{"compound": "Ti₆CBi₂", "space_group": "I4/mmm", "system": "(101) surface plane, 14.5 Å thick", "method": "WC", "vacuum work function [eV]": 3.59}
{"compound": "hafnium nickel telluride (HfNi₂Te₃)", "space_group": "C2/m", "system": "(110) surface plane, 11.2 Å thick", "method": "r2SCAN+rVV10", "vacuum work function [eV]": 4.78}
{"compound": "MgSc3Pd2", "space_group": "P4/mmm", "system": "(110) surface, 11.9 Å film", "method": "SCAN+rVV10", "vacuum work function [eV]": 3.76}
{"compound": "Sc₂ZnGa intermetallic", "system": "(110) slab, about 9 Å thick, with indium in place of the outermost gallium", "method": "HSE", "vacuum work function [eV]": 4.02}